[rev-vdW-DF2] Lu2O2IBr [P4/nmm]: crystallographic density D_x = 7.70 g/cm^3, decomposition energy ΔE_d (compound minus competing phases) = 14 meV per atom